First-principles data

RPBE predicts that V_Al migration along the CsCl-type RhAl Σ3(111)[1-10] STGB (remark: not checked against measurements) has a migration barrier Em, [1-10] direction of 1.69 eV, a migration barrier Em, [11-2] direction of 1.69 eV, a lowest-direction migration energy relative to bulk of -0.26 eV and a migration barrier in the easiest direction minus the bulk's, plus the segregation energy of -0.95 eV. DFT (r2SCAN) gives an O atom (neighbours Ga at 1.81 Å (which has 3 O), Zn at 1.97 Å (4 O), In at 2.10 Å (6 O); 3.04 Å from the defect) at an O vacancy (charge +1; the missing O was bonded to 1 In, 1 Ga and 1 Zn; nearest metals Ga at 1.8 Å, Zn at 1.9 Å, In at 2.4 Å, Zn at 3.3 Å and Zn at 3.4 Å) in amorphous mixed oxide of indium, gallium and zinc in the atomic proportions 2:1:2 (remark: not checked against measurements; a learned potential made the glass; this form is never the stable one in HSE06) a ¹⁷O Fermi contact term of -35.7 MHz, an oxygen-17 principal hyperfine parameter A of smallest magnitude of -25.6 MHz, a principal ¹⁷O HFCC (middle in magnitude) of -26.1 MHz and an oxygen-17 principal hyperfine parameter A of largest magnitude of -55.5 MHz.